Crystal  Space group  Method  Electronic density of states near the Fermi level (within about 0.4 eV) [states/eV per atom]
C15 Co2Ti  Fd-3m  BEEF-vdW  1.498